First-principles data

Calculations on the (11-20) PtCaAs surface (space group P-6m2, #187) (4.2 Å thick film) with LDA yield a work function Φ of 4.04 eV. With PBEsol, we obtain for the (1 0 0) Ag5Pt7 surface (space group P2/m, #10) (5.9 Å thick film) a work function Φ of 5.31 eV. With optB88-vdW, we obtain for the (1 1 0) MoNb2Ti surface (space group Fm-3m, #225) (6.8 Å thick film) a work function Φ of 4.67 eV. With LDA, we obtain for the (1 0 0) BiSO surface (space group I4/mmm, #139) (5.9 Å thick film) a work function Φ of 4.26 eV. Calculations on a (110) film of Sr2Ir (about 8 Å thick, with Co for the outermost Ir) with HSE06 (remark: doubtful) yield a work function Φ of 2.72 eV. Calculations on the (1 0 0) PdPt2B surface (space group Cmcm, #63) (8.4 Å thick film) with mBEEF (remark: doubtful: the cell, or its vacuum, may be too small for this result) yield a work function Φ of 5.29 eV. Calculations on the (1 1 0) V5Ti surface (space group C2/m, #12) (10.9 Å thick film) with HSEsol yield a work function Φ of 3.90 eV. With HSE06, we obtain for the (100) surface of V5GaAl2 (space group I4/mmm) (7.3 Å film) a work function Φ of 4.54 eV. Calculations on the (1 1 0) ordered Hf0.8Ti0.2N surface (space group I4/m, #87) (5.0 Å thick film) with MS-B86bl yield a work function Φ of 2.58 eV. Calculations on the (1 1 0) D03 trimanganese silicide surface (7.9 Å thick film) with PBEsol yield a work function Φ of 4.86 eV. With r2SCAN+SOC, we obtain for the (10-10) Pd6SiSb2 surface (space group P-62m, #189) (18.1 Å thick film) a work function Φ of 4.69 eV. Calculations on an ultrathin sheet of GeSbTe3 (space group R3m, #160) (1 monolayer) with r2SCAN+rVV10 (remark: doubtful) yield a work function Φ of 4.95 eV.